[revPBE] Si2CGe in R3m, (11-20) surface, 7.0 Å film: calculated band-gap energy = 0.00 eV
[PET-OMAD-S (machine-learned potential)] double perovskite Cs2AgInF6(110), slab thickness = 12.7 Å: γ_surf = 0.29 J/m²
[GGA-PBE] K2CaC2O6 in R-3m, Sr substituting for K, 12.5% Sr: calculated largest eigenvalue gap in the neighborhood of the Fermi level = 4.133 eV, calculated energy gap between occupied and unoccupied states = 0.000 eV
[GGA-PBEsol] Cd3SSeTe in P3m1, no. 156, point defect V_Se[0], 24-atom host supercell, chemical potentials taken from the elemental phases: defect formation enthalpy ΔH_f = 2.78 eV
[GGA-PBE] KMnS2 in C2/c, no. 15: highest spin moment of any atom = 1.613 μB, G_Hill = 11.41 GPa, E_VRH = 29.36 GPa, Voigt-Reuss-Hill Poisson ratio ν_VRH = 0.286, polycrystalline P-wave velocity = 3.790 km/s, shear sound speed (polycrystalline) = 2.075 km/s
[MACE-MPA-0 (machine-learned potential)] Li2AuNiO4 in I-4m2, no. 119: B_0 = 114 GPa
[GGA-PBEsol] ordered In0.75Ga0.25N in P3m1, no. 156, point defect V_N[0] (site 1 of 4), periodic cell with 32 atoms (remark: doubtful): total spin moment m_s of the cell = 0.210 μB, highest spin moment of any atom = 0.014 μB
[r²SCAN] In2GaAs2Sb(010) in Cm, no. 8, slab thickness = 8.6 Å: γ_surf = 0.49 J/m²